Task: estimate the r2SCAN+rVV10 result for the reaction SiCl2(g) → SiCl2* (addition to dangling bonds; the Si atom bridges the two sites) at the two atoms of one dimer (bare Ge and bare Ge) on otherwise chlorine-terminated Ge(001) 2x1 surface (cell cross-section 2.56 nm² parallel to the surface) (remark: this method missed its lab check on barriers; no saddle was found).
Answer: ΔE‡ (from the start of the path) 0.00 eV

Task: estimate the r2SCAN+rVV10 result for the etch step (*N)2(*NH)Si(CH3) + H2O(g) → (*N)2Si(CH3)(OH)···*NH2 (H2O adding across the Si-N back bond (to *NH)) on (0001) face of beta-Si3N4 carrying 6.0 NH2 and 6.0 NH groups per square nanometer (computational cell spanning 1.50 nm² in the surface plane) (remark: this method missed its lab check on barriers).
Answer: forward barrier from the adsorbed state 2.15 eV, TS energy relative to isolated reactants 1.58 eV and reverse activation energy 0.50 eV

Q: What does ωB97M-V//r2SCAN+rVV10 with a CCSD(T) cluster correction give for the etch step (*Si)2(*SiH)SiH + HBr(g) → (*Si)2(*SiH)SiBr + H2(g) (HBr replacing H) on Si(100)-(2×1) slab fully H-capped at the dimers, one H per dimer atom (simulation cell with a 1.18 nm² cross-section parallel to the surface) (remark: r2SCAN+rVV10 missed its lab check on barriers)?
A: The activation energy Ea, referenced to the adsorbed state is 1.36 eV, the transition state energy with respect to the separated reactants is 1.17 eV, the energy barrier of the back reaction from the adsorbed products is 2.09 eV and the overall activation barrier including product desorption (maximum energy increase from any state to a subsequent one) is 1.36 eV.

Q: What does HSE06-D3(BJ)//r2SCAN+rVV10 give for the reaction FC6H4NH2 → C6H5FN* + H* (by N-H scission, opening one of the surface's Si-O bonds) on amorphous SiO2 with a methylated surface, used as a model of SiOCH, having 2.8 Si-CH3 and 1.4 OH per square nanometer (cell footprint 1.45 nm²) (remark: r2SCAN+rVV10 missed its lab check on barriers; one patch of a glass that a learned potential made; the slab may have a lower form)?
A: The activation energy Ea referenced to the adsorbed state is 1.45 eV and the ETS relative to the separated reactants is 0.40 eV.

Q: What does RPBE//r2SCAN+rVV10 give for the reaction MoCl5 → MoCl4* + Cl* on clean Pt(111) (cell footprint 1.07 nm²) (remark: r2SCAN+rVV10 missed its lab check on barriers; includes a change of the surface's moments; its electronic state is in doubt)?
A: The activation energy Ea referenced to the adsorbed state is 0.07 eV.

Q: What does r2SCAN+rVV10 give for the reaction HfCpCl3 → C5H4Cl3Hf* + H* (by C-H scission; HfCpCl3 = trichloro(cyclopentadienyl)hafnium) on clean W(110) (cell footprint 1.13 nm²) (remark: this method missed its lab check on barriers; a lower path may exist; the adsorbed molecule has a nearly broken bond)?
A: The activation energy Ea referenced to the adsorbed state is 0.39 eV.

Q: What does rev-vdW-DF2//r2SCAN+rVV10 give for the etch step HF(g) → F (on 1 Ga) + H (on 1 O) (HF splitting its H-F bond, starting over Ga and O) on amorphous InGaZnO4 with an OH coverage of 6.9 nm⁻² (simulation cell with a 1.16 nm² cross-section parallel to the surface) (remark: not checked against measurements; one patch of a glass that a learned potential made; the surface is metastable, as it has a lower form)?
A: The activation energy Ea, referenced to the adsorbed state is 0.34 eV, the transition state energy with respect to the separated reactants is -0.43 eV and the reverse activation energy is 0.33 eV.

Task: estimate the RPBE//r2SCAN+rVV10 result for the reaction AsH3(g) → AsH2* + H* (dissociative adsorption; AsH2 goes to the Al atom and H to the As atom) at two bonded surface atoms (bare Al and bare As) on clean AlAs (110) (cell cross-section 1.36 nm² parallel to the surface) (remark: r2SCAN+rVV10 missed its lab check on barriers; a higher saddle may lie on the way).
Answer: Ea (relative to the adsorbed state) 1.01 eV, ETS relative to separated reactants 0.78 eV and reverse activation energy 0.51 eV

Q: What does r2SCAN+rVV10 give for the reaction O-[C4H12NSi]* + Hf(NMe2)4 → O-Hf(NMe2)3* + [C4H12NSi]NMe2 (Hf(NMe2)4 = tetrakis(dimethylamido)hafnium) at a full inhibitor layer of bis(dimethylamino)dimethylsilane (bound by SiMe2(NMe2)2 + H* → SiC4H12N* + C2H7N; 1.8 per nm²), less one molecule per cell, on amorphous Al2O3 with 7.2 OH/nm² (cell footprint 1.11 nm²) (remark: not checked against measurements; crowded by its periodic images; from a constrained structure, not a true saddle; one patch of a glass that a learned potential made; the slab has a lower form)?
A: The activation energy Ea referenced to the adsorbed state is 1.55 eV.

Task: estimate the rev-vdW-DF2//r2SCAN+rVV10 result for the reaction AlMe3 → C3H8Al* + H* (by C-H scission; AlMe3 = trimethylaluminium) on Cu2O(100) with 5.6 bridging OH per nm² (a model of copper's native oxide) (1.43 nm² cell) (remark: r2SCAN+rVV10 missed its lab check on barriers; a lower path may exist).
Answer: activation energy Ea referenced to the adsorbed state 1.37 eV and ETS relative to the separated reactants 0.22 eV

Q: What does rev-vdW-DF2//r2SCAN+rVV10 give for the reaction MoO2Cl2 → MoO2Cl* + Cl* at a full inhibitor layer of butylphosphonic acid (bound by BuPO3H2 → PC4H10O3* + ½ H2; 5.7 per nm²) on clean Ru(0001) (cell footprint 1.57 nm²) (remark: not checked against measurements; an inhibitor lifts off the surface, over an unknown barrier; includes a rearrangement of the surface; the adsorbed precursor is ionized, so this holds only at about one per cell; the inhibitors move aside, over an unknown barrier; the reference layer relaxed to a lower form; the top may be a constrained point on the way into the layer)?
A: The activation energy Ea referenced to the adsorbed state is 0.54 eV.

Q: What does r2SCAN+rVV10 give for the reaction N-H* + HfCpCl3 → N-Hf(C5H5)Cl2* + HCl (HfCpCl3 = trichloro(cyclopentadienyl)hafnium) on (3 NH2 + 1 NH3) per 4 top Al atoms on AlN(0001) (cell footprint 1.00 nm²) (remark: this method missed its lab check on barriers; the polar slab has an unscreened field)?
A: The activation energy Ea referenced to the adsorbed state is 1.02 eV and the ETS relative to the separated reactants is 0.37 eV.

Q: What does r2SCAN+rVV10 give for the reaction Ru(C6H6)(chd) → Ru(chd)* + C6H6* (Ru(C6H6)(chd) = (benzene)(1,3-cyclohexadiene)ruthenium) at a full inhibitor layer of acetylacetone (enol) (bound by Hacac → C5H7O2* + ½ H2; 3.4 per nm²), less one molecule per cell, on pristine TiN(100) (cell footprint 1.78 nm²) (remark: not checked against measurements; from a constrained structure, not a true saddle; its electronic state is in doubt)?
A: The activation energy Ea referenced to the adsorbed state is 1.44 eV.

Task: estimate the RPBE//r2SCAN+rVV10 result for the reaction SiH2Cl2(g) → SiH2Cl* + Cl* (dissociative adsorption; SiH2Cl goes to the Si atom and Cl to the Ga atom) at the two atoms of one dimer (bare Si and bare Ga) on otherwise H-covered Si(001)-2×1 (2.36 nm² cell) (remark: r2SCAN+rVV10 missed its lab check on barriers).
Answer: Ea (relative to the adsorbed state) 0.50 eV, ETS relative to separated reactants 0.60 eV, reverse activation energy 1.07 eV and overall reaction barrier, maximum energy rise from any state to a subsequent state 0.60 eV

Q: What does r2SCAN+rVV10 give for the reaction Ti(NMe2)4 → Ti(NMe2)3* + NMe2* (dissociative adsorption) on Mo(110), with half a layer of O in threefold hollows (2×1) (1.12 nm² cell) (remark: this method missed its lab check on barriers; a lower path may exist)?
A: The Ea (relative to the adsorbed state) is 0.02 eV, the ETS relative to separated reactants is -2.22 eV, the reverse activation energy is 0.40 eV and the overall reaction barrier, maximum energy rise from any state to a subsequent state is 0.02 eV.

Task: estimate the ωB97M-V//r2SCAN+rVV10 result for the reaction MoCl5 → MoCl4* + Cl* on hydroxylated monoclinic ZrO2(-111), with 4.5 bridging OH per nm² (1.33 nm² cell) (remark: r2SCAN+rVV10 missed its lab check on barriers; an unconfirmed saddle; includes a rearrangement of the surface; other bonds change too; the saddle may be that of another motion).
Answer: activation energy Ea referenced to the adsorbed state 0.32 eV

Task: estimate the ωB97M-V//r2SCAN+rVV10 result for the reaction SiH2CH3* → SiH* + CH4(g) (elimination from an adsorbed fragment; the group's CH3 leaves with one of its own H atoms) at two bonded surface atoms (Ge-SiH2CH3 and Ge-H) on otherwise hydrogen-covered silicon (110) surface (cell cross-section 1.25 nm² parallel to the surface) (remark: not checked against measurements).
Answer: ΔE‡ (from the start of the path) 2.95 eV and reverse barrier height with respect to the products in their adsorbed state 1.14 eV

Task: estimate the RPBE//r2SCAN+rVV10 result for the reaction SiMe3(NMe2) → SiMe3* + NMe2* (dissociative adsorption) on pristine GaN(10-10) surface (cell cross-section 0.99 nm² parallel to the surface) (remark: r2SCAN+rVV10 missed its lab check on barriers).
Answer: Ea (relative to the adsorbed state) 0.67 eV, ETS relative to separated reactants 0.59 eV and reverse activation energy 0.73 eV

Q: What does r2SCAN+rVV10 give for the reaction O-H* + HfCl4 → O-HfCl3* + HCl (first ligand exchange) on anatase TiO2(001) surface hydroxylated with 4.7 singly coordinated (terminal) OH per nm² (cell cross-section 1.28 nm² parallel to the surface) (remark: this method missed its lab check on barriers; a lower path may exist)?
A: The Ea (relative to the adsorbed state) is 0.82 eV, the ETS relative to separated reactants is -0.71 eV, the reverse barrier height with respect to the products in their adsorbed state is 0.38 eV and the effective energy barrier including the desorption step (largest climb from any state to any later state) is 0.82 eV.

Task: estimate the ωB97M-V//r2SCAN+rVV10 result for the reaction O-H* + ZrCl4 → O-ZrCl3* + HCl (first ligand exchange) on hydroxylated wurtzite ZnO(10-10), with 3.0 terminal OH, 3.0 bridging OH and 3.0 H2O per nm² (cell cross-section 1.34 nm² parallel to the surface) (remark: r2SCAN+rVV10 missed its lab check on barriers; other bonds change too; the saddle may be that of another motion).
Answer: Ea (relative to the adsorbed state) 1.41 eV, ETS relative to separated reactants -1.08 eV and reverse barrier height with respect to the products in their adsorbed state 0.11 eV

Q: What does HSE06-D3(BJ)//r2SCAN+rVV10 give for the reaction HfI4 → HfI3* + I* on amorphous HfO2 with 6.7 OH/nm² (cell footprint 1.19 nm²) (remark: r2SCAN+rVV10 missed its lab check on barriers; one patch of a glass that a learned potential made)?
A: The activation energy Ea referenced to the adsorbed state is 0.67 eV and the ETS relative to the separated reactants is -2.76 eV.

Q: What does RPBE//r2SCAN+rVV10 give for the reaction Hthd → thd* + H* (by O-H scission; Hthd = 2,2,6,6-tetramethyl-3,5-heptanedione (enol)) on clean Cu(111) (cell footprint 1.48 nm²) (remark: r2SCAN+rVV10 missed its lab check on barriers)?
A: The activation energy Ea referenced to the adsorbed state is 1.29 eV and the ETS relative to the separated reactants is 2.16 eV.

Task: estimate the rev-vdW-DF2 on r2SCAN+rVV10 geometries result for the reaction B-N + H2O → B-OH + H-N of one molecule with one B-N bond in amorphous SiBCN with 8% H (modelled as Si28B24N54C8H10) (at the bond with the lowest transition state found) (remark: barely checked against measurements; the glass is a bond-switching model; this glass's gap and easiest reactions may be those of defects; probably about 0.2 eV too low, to judge by coupled cluster on molecules; the attacked bond doesn't fully break; includes the molecule's move from another atom, where it may react more easily).
Answer: transition-state energy above the molecule's lowest state beside the bond 0.80 eV

Q: What does HSE06-D3(BJ)//r2SCAN+rVV10 give for the reaction Pb (adatom) + Ge (top layer) → Pb (top layer) + Ge (adatom) (an adatom's exchange into the top layer) on clean Si(001)-(2×1) with a top layer of Ge (cell cross-section 2.36 nm² parallel to the surface) (remark: not checked against measurements; a spin crossing wasn't calculated; a structure isn't fully relaxed; its electronic state is in doubt)?
A: The ΔE‡ is 1.50 eV and the reverse activation energy is 0.74 eV.